Simulation summary

ωB97M-V//ωB97X-D3(BJ) run on gas-phase dissociative electron attachment e⁻ + In(MeCp)Me2 → In(MeCp)Me + CH3⁻ (remark: not checked against measurements) finished: thermodynamic threshold energy at 0 K = 2.49 eV
PBE0-D3(BJ)//ωB97X-D3(BJ) run on dissociative (e,2e) reaction of gas-phase SnF4(OH2) leading to neutral SnF3(OH2) and the F⁺ ion (remark: not checked against measurements) finished: thermodynamic threshold energy at 0 K = 21.97 eV